DFT results

Q: What does one-shot HSE06 on r²SCAN+rVV10 orbitals and geometries give for a substrate-free Hf0.5Zr0.5O2 film with a thickness of 8 cation layers, cut parallel to the (011) plane of the polar Pca21 crystal (polar axis c, Hf and Zr in alternate planes, 1×2 cell, with 1 × (OH⁻ added on the positive face and H⁺ added on the negative face) per 75 Å² cell) (remark: not checked against measurements; sensitive to the arrangement of H; the k-mesh can miss a band edge)?
A: The ionisation energy (polarization's negative face) is 6.62 eV and the electron affinity (polarization's negative face) is 2.08 eV.